interstitial oxygen near the interface between amorphous HfO₂ and the underlying amorphous In₂O₃, 1.1 Å into the amorphous In2O3 from interface 2, bonded to 2 In + 1 O at charge +2, bonded to 1 Hf + 3 In at charge -2; HSE06 hybrid DFT (remark: one site in one model; the glass itself may hold the carrier; includes a wider rearrangement of the stack; the defect moves or rebonds away from this site; not converged with the cell's size; this method missed its lab check; includes rebonding); mass-weighted distortion ΔQ (0/-2) 16.9 amu^½ Å
AsGa, As-vacancy pair (As_Ga–v_Ga), total magnetization (μB): 0 for q = -1, 1 for q = -2; r2SCAN meta-GGA; total mass-weighted distortion ΔQ (-1/-2) 2.09 amu^½ Å; peak atomic displacement for the -1/-2 charge-state pair 0.10 Å
α-quartz O₂Si, As-C pair (As_Si–C_O), net spin moment: 2 μB for charge +3, 1 μB for charge +2, metastable defect configuration for charge +2; DD-r2SCAN (remark: it has rearranged away from the named sites; one charge is never the lowest (negative U); the same atoms are lower as another defect; the spin is unsure; the pair isn't bound at some charges; an unsure charge correction); total mass-weighted distortion ΔQ (+3/+2) 4.40 amu^½ Å; peak atomic displacement for the +3/+2 charge-state pair 0.44 Å
α-Al₂O₃, Al self-interstitial, total magnetization (μB): 0 for q = +3, 1 for q = +2; HSE06 hybrid DFT (remark: one charge is never the lowest (negative U)); total mass-weighted distortion ΔQ (+3/+2) 2.76 amu^½ Å; peak atomic displacement for the +3/+2 charge-state pair 0.29 Å
monoclinic ZrO2 (P21/c), C on O's site, on the O site with 3 Zr neighbours at a mean 2.09 Å, net spin 2 μB at charge +2 and 1 μB at charge +1, in a metastable form at charge +1; HISS (remark: one charge is never the lowest (negative U); the spin is unsure); total mass-weighted distortion ΔQ (+2/+1) 2.00 amu^½ Å; peak atomic displacement for the +2/+1 charge-state pair 0.12 Å
an O vacancy near the interface of HfO2 on GaAs(110), 4.2 Å into the amorphous HfO2 from interface 1, the upper (110) face of GaAs against HfO2, at a site bonded to 4 Hf; HSE06 hybrid DFT (remark: one site in one model; one charge is only metastable; the defect moves or rebonds away from this site; not converged with the cell's size; a lower structure may be missing; this method missed its lab check; includes rebonding); mass-weighted distortion ΔQ (+2/+1) 27.5 amu^½ Å
interstitial H near the interfaces of the ZrO₂/SiO₂ stack on Si(001), 0.4 Å into amorphous ZrO₂ from interface 2, the first SiO₂/ZrO₂ interface, bonded to 1 O at charge +1 and to 2 Zr at charge -1; HSE06 hybrid DFT (remark: one site in one model; one charge is only metastable; includes a wider rearrangement of the stack; the H stays a proton, with its electrons on the stack's own atoms; this method missed its lab check; includes rebonding); mass-weighted distortion ΔQ (+1/0) 11.8 amu^½ Å
4H-SiC (P63mc), Mg on Si's site next to Ti on Si's site, on the hexagonal site of Si and the quasi-cubic site of Si, net spin 3 μB at charge +1 and 2 μB at charge 0; r2SCAN meta-GGA (remark: the spin is unsure; the pair isn't bound at some charges; one charge would lose its carrier to a band); total mass-weighted distortion ΔQ (+1/0) 0.62 amu^½ Å; peak atomic displacement for the +1/0 charge-state pair 0.05 Å
monoclinic HfO₂, Ni at an interstitial site, total magnetization (μB): 1 for q = +1, 0 for q = 0; r2SCAN meta-GGA; total mass-weighted distortion ΔQ (+1/0) 10.17 amu^½ Å; peak atomic displacement for the +1/0 charge-state pair 1.19 Å
GaN, Al-vacancy pair (Al_Ga–v_N), total magnetization (μB): 1 for q = +2, 0 for q = +1; DD-r2SCAN (remark: one charge is never the lowest (negative U); the pair isn't bound at some charges); total mass-weighted distortion ΔQ (+2/+1) 3.34 amu^½ Å; peak atomic displacement for the +2/+1 charge-state pair 0.21 Å
OZn, Au-for-Zn substitution, total magnetization (μB): 1 for q = 0, 0 for q = -1; HSE06 hybrid DFT; total mass-weighted distortion ΔQ (0/-1) 3.88 amu^½ Å; peak atomic displacement for the 0/-1 charge-state pair 0.26 Å
Si2N2O (Cmc21), Bi on Si's site, net spin 0 μB at charge -1 and 1 μB at charge -2; r2SCAN meta-GGA (remark: it has rearranged away from the named sites; one charge is never the lowest (negative U)); total mass-weighted distortion ΔQ (-1/-2) 6.23 amu^½ Å; peak atomic displacement for the -1/-2 charge-state pair 0.39 Å
cubic O₃Y₂ (Ia-3), N-for-O substitution, net spin moment: 1 μB for charge +4, 2 μB for charge +3, metastable defect configuration for charge +3; DD-r2SCAN (remark: it has rearranged away from the named sites; one charge is never the lowest (negative U)); total mass-weighted distortion ΔQ (+4/+3) 2.79 amu^½ Å; peak atomic displacement for the +4/+3 charge-state pair 0.16 Å
AlN, Fe-for-Al substitution, total magnetization (μB): 4 for q = +1, 5 for q = 0; HISS; total mass-weighted distortion ΔQ (+1/0) 0.93 amu^½ Å; peak atomic displacement for the +1/0 charge-state pair 0.07 Å
TeZn, Ge-for-Zn substitution, total magnetization (μB): 0 for q = +2, 1 for q = +1; DD-r2SCAN; total mass-weighted distortion ΔQ (+2/+1) 3.30 amu^½ Å; peak atomic displacement for the +2/+1 charge-state pair 0.12 Å
C_i near the SiO₂/4H-SiC(11-20) interface, 0.7 Å from interface 2 inside 4H-SiC, 1 C + 3 Si bonds in charge state +2, 1 C + 3 Si in charge state -2; HSE06 hybrid DFT (remark: one site in one model; a metastable level; includes a wider rearrangement of the stack; the defect moves or rebonds away from this site; not converged with the cell's size; this method missed its lab check; includes rebonding); mass-weighted distortion ΔQ (0/-1) 12.6 amu^½ Å